DFT results

orthorhombic yttrium nickel boride Y2NiB10 (Pbam)
functional: r2SCAN, from the optical spectrum
plasma energy of the free electrons: 3.25 eV

hexagonal niobium molybdenum telluride NbMoTe4 (P-6m2)
functional: r2SCAN, from the optical spectrum
plasma energy of the free electrons: 1.98 eV

trigonal zirconium telluride Zr5Te6 (P-3m1)
functional: r2SCAN, from the optical spectrum
plasma energy of the free electrons: 1.49 eV

tetragonal indium sulfide In4S (I4/m), wavelength: 193, thickness: 10
functional: r2SCAN+rVV10, from the optical spectrum
plasma energy of the free electrons: 6.46 eV

hexagonal Mg2IrAl intermetallic (P6_3/mmc)
functional: r2SCAN, from the optical spectrum
plasma energy of the free electrons: 5.17 eV

tetragonal cobalt silicide Co2Si3 (P-4c2)
functional: r2SCAN, from the optical spectrum
plasma energy of the free electrons: 3.53 eV

orthorhombic Ta4GeC2 (Cmcm)
functional: r2SCAN, from the optical spectrum
plasma energy of the free electrons: 3.30 eV

Ti6Re5Sn (Immm)
functional: r2SCAN, from the optical spectrum
plasma energy of the free electrons: 3.15 eV

MgCu2-type ZrW2
functional: r2SCAN, from the optical spectrum
plasma energy of the free electrons: 4.57 eV

monoclinic Bi5O2S5 (C2/m)
functional: r2SCAN, from the optical spectrum
plasma energy of the free electrons: 1.78 eV

B2 ScCu
functional: r2SCAN+rVV10, from the optical spectrum
plasma energy of the free electrons: 5.60 eV